gaseous SiBr(NMe2)3, name: bromotris(dimethylamino)silane by ωB97M-V without VV10//ωB97X-D3(BJ) → μ$_{tot}$ 2.56 D